- osmium (P63/mmc, no. 194), I2-type BSF on (0001): PBEsol on r2SCAN geometries (remark: not checked against measurements) planar fault energy 778 mJ/m²
- zinc(II) oxide (P63mc, no. 186), (10-10) IDB*, with 10×10²⁰ free electrons per cm³: HSE06 on r2SCAN geometries (remark: not checked against measurements; the cell has little or no gap) planar fault energy 156 mJ/m²
- ZnTe (F-43m), antiphase boundary on (110), after sliding sideways from the ideal structure, with 2×10²⁰ free holes per cm³: HSE06 on r2SCAN geometries (remark: not checked against measurements; the cell has little or no gap) planar fault energy 1186 mJ/m²
- gallium(III) phosphide (F-43m, no. 216), (111) ISF, with 10×10²⁰ free electrons per cm³: r2SCAN (remark: not checked against measurements) planar fault energy 32.8 mJ/m²